Calculated properties

At the HSE06 hybrid DFT level, the (001) surface of Pd7Cu4In (P-1) (19.8 Å film) shows a calculated E_gap of 0.00 eV.